Simulation summary

ωB97M-V/SMD//B3LYP-D4 run on splitting of the silicon model compound SiH2(SiH3)-SiH3 at the Si-Si bond by HF in water, 1 extra explicit H2O, 1 M etchant, associative mechanism (remark: this method missed its lab check; the change with temperature is unreliable) finished: Gibbs free energy barrier at 80 °C (largest rise from the reactants or any preceding minimum) = 156.6 kJ/mol, log₁₀(k_TST/s⁻¹) per bond (80 °C, [etchant] = 1 M) = -10.3
r2SCAN+rVV10 run on lone Sb adatom at a step of Cu(100) whose edge runs along a close-packed row finished: energy at the lower step edge relative to the terrace = -0.348 eV
r2SCAN run on yttrium oxide (Y2O3) [No. 206], bixbyite, tensile strain along [110] with the remaining stresses zero finished: lateral strain normal to both the tensile axis and [001] at 15% elongation = -2.3 %, lateral strain normal to both the tensile axis and [001] at 17.5% elongation = -2.8 %, lateral strain normal to both the tensile axis and [001] at 20% elongation = -3.4 %
HSE06 run on quartz (SiO2) [No. 154], Ga–K defect pair (Ga_Si–K_i), charge +1, spin 1/2, about C1 symmetry, nucleus: Si with 4 O at 1.60 to 1.62 Å, 3.53 Å from the atom with the most spin (remark: HSE06, which gave the structure, may spread the hole too far) finished: spin density integrated over the atom's Voronoi cell = 0.000 electrons, atomic s spin population ρs (PAW sphere) = -0.001 electrons, net p-electron spin within the atom's projector augmented-wave sphere = -0.001 electrons, d-projected spin magnetization within the atom's PAW sphere = 0.001 electrons
r2SCAN+rVV10//rev-vdW-DF2 run on formation of Rh(CH2CHCH2)2* and CH2CHCH2* from Rh(CH2CHCH2)3* on rhodium (211) precovered with NH at an areal density of 7.9 × 10¹⁴ cm⁻², supercell area of 1.78 nm² (remark: the same calculation in rev-vdW-DF2 missed its lab check on clean surfaces' barriers; the slab's lower magnetic state isn't used) finished: transition-state energy relative to the gas-phase reactant = -2.11 eV
DD-r2SCAN run on 4H-SiC, C–F defect pair (C_Si–F_C), hk configuration, Si(h) and C(k) sites, total magnetic moment 0 μ_B for q = +1 and 1 μ_B for q = 0 (remark: may be a broken-symmetry spin state; such values missed their lab check) finished: vertical PL energy, conduction band electron captured by the defect at q = +1 = 0.57 eV, vertical optical ionization energy, electron to the conduction band, initial charge state 0 = 2.13 eV, classical (Franck-Condon) emission energy for radiative hole capture at charge 0 = 1.37 eV, E_abs for hole photoemission to the valence band from q = +1 (vertical) = 2.94 eV
HSE06 on r2SCAN+rVV10 geometries run on a free-standing (100) film of 6 cation layers cut from polar orthorhombic (Pca21) ZrO2, polar axis c, in-plane lattice relaxed, with areas as cut, bare (remark: not checked against measurements; the film left that phase as it relaxed, and what it became depends on the search) finished: surface excess energy per unit area relative to the parent crystal, averaged over both sides = 0.802 J/m2, ΔE vs. bulk monoclinic (P21/c) = 277.3 meV per cation
RPBE//r2SCAN+rVV10 run on O-covered Pd(111) at a coverage of 1.3 O atoms/nm², starting from the clean surface, 0.79 nm² supercell (remark: its electronic state is in doubt; r2SCAN+rVV10 missed its lab check on level shifts; r2SCAN+rVV10's magnetism here may be an artefact) finished: work function = 5.18 eV, modification-induced work function change, ΔΦ = 0.15 eV
optB88-vdW//rev-vdW-DF2 run on reaction Ru(CH2CHCHCH2)(PhEt)* + O* → Ru(CH2CHCHCH2)* + cyclo[C(CH2CH3)(O)CHCHCHCHCH]* on Ru(0001), PhEt: ethylbenzene (remark: the same calculation in rev-vdW-DF2 missed its lab check; a bond is so stretched that an adsorbate may be little more than its pieces; the saddle is only one stage's, and another may be higher; a lower path, on which other bonds change too, may exist; the barrier may be far too high, as the path may not begin at the reactant's lowest pose; the path may not begin at the reactant's pose; DFT didn't follow the whole path) finished: transition-state energy relative to the separately adsorbed reactants = 1.91 eV
r2SCAN+rVV10 with HSE06 band edges run on orthorhombic Sb2Se3 [Pnma], interstitial B, in the growth that favours it most, with chemical potentials relative to the elements of -0.08 eV for B (remark: a lower state may be missing; not checked against measurements) finished: energy of formation for net charge +3 with the electron chemical potential at the VBM = -0.82 eV, energy of formation for net charge +2 with the electron chemical potential at the VBM = -0.05 eV, energy of formation for net charge +1 with the electron chemical potential at the VBM = 0.21 eV, energy of formation for net charge -1 with the electron chemical potential at the VBM = 2.60 eV, formation energy ΔEf with the Fermi level at the center of the bandgap = 0.91 eV
r2SCAN run on amorphous Ga-Zn-O with Ga:Zn = 1:1, Zn atom (bonded to 4 O; 3.70 Å from the defect) at interstitial H (charge +1; as a hydroxyl; nearest metals Zn at 2.3 Å, Zn at 2.3 Å, Ga at 2.4 Å, Zn at 2.5 Å and Ga at 3.0 Å) (remark: not checked against measurements; a learned potential made the glass; without the cell's charged background, about 0.2 eV higher per unit of positive charge; with the core hole its sign may differ) finished: initial-state Zn 1s core-level shift (CLS) from the mean Zn binding energy in the defect-free film = 0.17 eV, initial-state Zn 1s core-level shift (CLS) from the same atom's binding energy in the pristine structure = 0.09 eV
r2SCAN+rVV10 on rescaled r2SCAN geometries run on Ir-Al compound IrAl [No. 221], interstitial He (He_i), at 1 bar He, assuming no compound formation (remark: not checked against measurements; the real crystal is probably full of vacancies, unlike this ideal one) finished: common logarithm of the equilibrium He-to-host atom ratio in solid solution at 100 °C = -86.9, common logarithm of the equilibrium He-to-host atom ratio in solid solution at 400 °C = -50.8, common logarithm of the equilibrium He-to-host atom ratio in solid solution at 800 °C = -34.1
r2SCAN run on cubic Sc2O3, Al–H defect pair (Al_Sc–H_i), charge +1, C1 symmetry, atom: the defect's H, with 1 O and 1 Sc as neighbours finished: O–H–Sc bond angle = 80 degrees, H···O distance to the nearest acceptor that the O–H bond points toward = 1.75 Å, O···O separation in the O–H···O contact with the nearest acceptor that the bond faces = 2.61 Å, O-H···O angle to the nearest acceptor that the O-H bond points toward = 144 degrees
RPBE//rev-vdW-DF2 run on reaction TiCpCl3* → Ti(cyclo[CCHCHCHCH])Cl3* + H* on Si-terminated C54-TiSi2(111) precovered with 5.1 I per nm², supercell area of 1.36 nm² (remark: the barrier may be too high, as the path starts above the reactants' lowest state; the surface itself rearranges; the layer rearranges into a higher form than its reference, and a lower one may exist) finished: transition-state energy relative to the gas-phase reactant = 3.15 eV, TS energy shift, covered minus clean surface, gas-referenced = 1.42 eV
r2SCAN+rVV10 run on hydroxylated rutile SnO2(110) with 4.7 terminal and 4.7 bridging OH groups per nm², reaction O-H* + Ti(NMe2)4 → O-Ti(NMe2)3* + HNMe2 (first ligand exchange), 1.29 nm² supercell (remark: charge probably enters the slab's conduction band, so it's sensitive to the k-mesh and method; sensitive to the slab's thickness) finished: ΔZPE_ads before reaction = 0.02 eV
RPBE at r2SCAN's lattice run on α-Al2O3 [No. 167], Be dopant on an Al site (Be_Al), charge -1, C3 symmetry, atom: the defect's Be, with 3 O as neighbours finished: largest wavenumber from the one-atom partial Hessian (rest of the lattice frozen) = 675 1/cm
r2SCAN run on amorphous In-Ga-Zn-O (In:Ga:Zn = 1:3:6), O atom (bonded to 1 Ga and 2 Zn; 3.35 Å from the defect) at an O vacancy holding one H (charge +1; as H on metal; the missing O was bonded to 4 Zn; nearest metals Zn at 2.0 Å, Zn at 2.0 Å, Zn at 2.9 Å, Zn at 2.9 Å and Zn at 3.3 Å) (remark: not checked against measurements; a learned potential made the glass; without the cell's charged background, about 0.2 eV higher per unit of positive charge; with the core hole its sign may differ) finished: initial-state O 1s core-level shift (CLS) from the mean O binding energy in the defect-free film = 0.16 eV, initial-state O 1s core-level shift (CLS) from the same atom's binding energy in the pristine structure = 0.10 eV
ωB97X-D3(BJ) run on the product complex of the gas-phase ligand exchange NbH3Cl2 + SiH4 → NbH4Cl + SiH3Cl, singlet finished: entropy with respect to the infinitely separated reactants (298 K, 1 bar) = -138.0 J/(mol K), r_Nb–Si (extra reactant–reactant bond) = 2.65 Å, Mayer bond order for the additional inter-reactant Nb-Si bond = 0.56, r_Nb–H (extra reactant–reactant bond) = 1.86 Å, Mayer bond order for the additional inter-reactant Nb-H bond = 0.43, r_H–Si (extra reactant–reactant bond) = 1.84 Å
rev-vdW-DF2 run on O penetration TS at NiAl(100) (Al-terminated), the weakest-bound atom of a 10.6 O atoms/nm² adlayer (7 per cell), others kept on the surface, between its most stable site within 2.15 Å below the surface and that 2.15–4.3 Å deep (remark: the layer reconstructs the surface, and other reconstructions may be lower; a whole plane shifted sideways, so it may depend on the slab's size; rough, as the saddle is mainly a motion of other atoms; the saddle leads to a state with a displaced host atom) finished: O vibrational frequency (lower of two transverse modes, frozen lattice) = 315 1/cm, ν⊥(O) (higher of two modes perpendicular to the path, fixed host) = 346 1/cm
r2SCAN ΔSCF run on monoclinic HfO2 [No. 14], C–Ca defect pair (C_O–Ca_Hf), charge +2, on the O site with 3 Hf at 2.04 to 2.14 Å, atom: Ca with 6 O at 2.19 to 2.35 Å and 1 C at 2.52 Å, part of the defect (remark: such values missed their lab check, which had only other elements) finished: Ca 2p BE shift referenced to the calcium-on-hafnium defect with charge -2 = 1.30 eV, initial-state component of the Ca 2p XPS chemical shift, referenced to calcium substituting for hafnium in the -2 charge state = 1.41 eV, final-state component of the Ca 2p CLS (vs. Ca_Hf with q = -2) = -0.11 eV
G₀W₀@r2SCAN + r2SCAN relaxation energies run on rhombohedral TiBaO3, interstitial Mo (Mo_i) (remark: a lower state may be missing; less sure for a partly filled d or f shell; an unsure finite-size correction; the host's gap is unsure; the guest may have taken a host atom's site; not converged with the cell's size; not checked against measurements) finished: (+5/+6) transition level above the valence band = 2.17 eV
TASK run on regular Si atom (as a self-trapping site) near the interface of HfO2/SiO2 on Si(110), 1.6 Å into amorphous SiO2 from interface 3 (second SiO2/HfO2 interface), site bonded to 4 O (remark: one site in one model; shallow levels aren't counted) finished: charge state of lowest formation energy over the whole Si band gap = 0.00 e
r2SCAN run on anatase TiO2 (I41/amd) with Ce on 3.12% of the Ti sites (9.1×10²⁰ cm⁻³), periodic array of neutral dopants, at the undoped r2SCAN lattice, site symmetry -42m (remark: not checked against measurements) finished: avg. NN bond length at the Ce atom = 2.160 Å, minimum nearest-neighbour distance of Ce = 2.122 Å, longest bond length around Ce = 2.235 Å, distance of Ce from the ideal lattice position = 0.00 Å, average nearest-neighbor distance of the replaced atom in the undoped crystal = 1.951 Å
r2SCAN run on cadmium telluride (CdTe), Na dopant on a Cd site (Na_Cd), charge -1, atom: Te with 3 Cd at 2.79 Å and 1 Na at 2.95 Å, 2.9 Å from the defect finished: ground-state q_Bader(Te) = -0.72 e, Δq_Bader(Te) relative to the pristine bulk = -0.11 e
optB88-vdW//rev-vdW-DF2 run on NH2 overlayer on Ti5Si3(0001) with both Si and Ti exposed, supercell area of 1.44 nm² (remark: not checked against measurements; the program warned about an electronic state) finished: mean formation energy per adsorbate at 0.7 per nm², against NH3(g) and H2(g) = -1.59 eV, mean formation energy per adsorbate at 2.8 per nm², against NH3(g) and H2(g) = -1.37 eV, mean formation energy per adsorbate at 4.2 per nm², against NH3(g) and H2(g) = -1.13 eV, mean formation energy per adsorbate at 6.9 per nm², against NH3(g) and H2(g) = -0.85 eV, mean formation energy per adsorbate at 8.3 per nm², against NH3(g) and H2(g) = -0.75 eV, mean formation energy per adsorbate at 9.7 per nm², against NH3(g) and H2(g) = -0.63 eV
HSE06-D3(BJ) run on OH/NH-terminated β-Si3N4(0001) (6.0 OH nm⁻², 6.0 NH nm⁻²), band of the N-H stretch of hydrogen-bonded NH bonded to two Si (one mode per cell) at the reacting site after the step O-H* + HfCl4 → O-HfCl3* + HCl, 1.5 nm² surface cell (remark: the product may have lower forms) finished: average length of the stretching bonds = 1.012 Å
ωB97M-V//ωB97X-D3(BJ) run on gas-phase formation of WH4(O) and AlH2Cl from WH3(O)Cl and AlH3 via ligand exchange (remark: not checked against measurements) finished: ΔHr(T = 298 K) = 28.6 kJ/mol, reaction Gibbs free energy (T = 100 °C, p = 1 bar) = 22.3 kJ/mol, reaction Gibbs free energy (T = 200 °C, p = 1 bar) = 20.6 kJ/mol, reaction Gibbs free energy (T = 300 °C, p = 1 bar) = 18.9 kJ/mol, reaction Gibbs free energy (T = 400 °C, p = 1 bar) = 17.2 kJ/mol
ωB97M-V/SMD//B3LYP-D4 run on Si-H bond cleavage in SiH(SiH3)2-H (Si cluster model) by aqueous HF, microsolvated by 2 extra waters, 1 mol/L etchant, associative route (remark: this method missed its lab check) finished: electronic energy of the reactant complex relative to the isolated reactants = -15.8 kJ/mol, electronic energy of the first saddle point (Si–F bond making with 2 H transfers) relative to the separated-reactant asymptote = 60.7 kJ/mol, ΔE_elec of the intermediate (adduct) vs. separated reactants = 60.6 kJ/mol, TS2 electronic energy referenced to the free reactants (Si-H bond-breaking and H-transfer step) = 61.5 kJ/mol, electronic energy of the post-reactive complex measured from the reactants at infinite separation = -65.3 kJ/mol
ωB97X-D3(BJ) run on gas-phase silylation Sc(Me-amd)Cp2 + Si2H6 → Sc(SiH3)Cp2 + SiH3N(C(CH3)(NCH3))(CH3), Me-amd: N,N'-dimethylacetamidinate finished: molar activation entropy from infinitely separated reactants along the singlet reaction path at 1 bar and 298 K = -232.5 J/(mol K), ZPE correction to the singlet barrier height measured from the isolated reactants = 19.2 kJ/mol
HSE06 (partly with r2SCAN force constants) + T-matrix and Boltzmann transport run on Si, substitutional Ba atom (Ba_Si), defect charge +1, spin moment 1 μB, off-site Ba configuration, n_def = 1×10²⁰ cm⁻³, scattering by free carriers excluded (remark: the same calculation in r2SCAN missed its lab check on dopants that give free carriers; leaves out scattering by the defect's spin or reorientation; from a small supercell, whose images affect the defect strongly; rough, as an atom is too loosely held to be harmonic) finished: average phonon-defect scattering rate at 1 THz due to the mass difference only = 0.48 ns⁻¹, average phonon-defect scattering rate at 1.5 THz due to the mass difference only = 3.5 ns⁻¹, average phonon-defect scattering rate at 2 THz due to the mass difference only = 22 ns⁻¹, average phonon-defect scattering rate at 3 THz due to the mass difference only = 320 ns⁻¹, average phonon-defect scattering rate at 4 THz due to the mass difference only = 85 ns⁻¹, average phonon-defect scattering rate at 6 THz due to the mass difference only = 65 ns⁻¹
optB88-vdW//rev-vdW-DF2 run on AlH2(CH3) adsorbed on Al/Ru-terminated RuAl(110) (remark: the same calculation in rev-vdW-DF2 missed its lab check; a bond is so stretched that an adsorbate may be little more than its pieces) finished: ΔE_ads (negative for stable adsorption) = -3.76 eV, formation energy E_f with respect to solid aluminum and gaseous CH4 and H2 = -2.35 eV
PBEsol ΔSCF on r2SCAN+rVV10 geometries run on bare NiSi(010), in the setting Pnma, whose b is the shortest axis, I atom (bonded to Ti, and to Si of the surface) of intact adsorbed TiI4, coverage 0.89 per nm² (remark: not checked against measurements; the thin slab distorts; the surface is metastable, as it has a lower form; partly dissociated, with a bond stretched by over 18%; at best metastable, as a reacted form is lower) finished: core-level I 3d5/2 binding-energy shift (relative to I bonded to Ti in gaseous titanium tetraiodide, after adding the adsorbate-free surface's work function) = -2.15 eV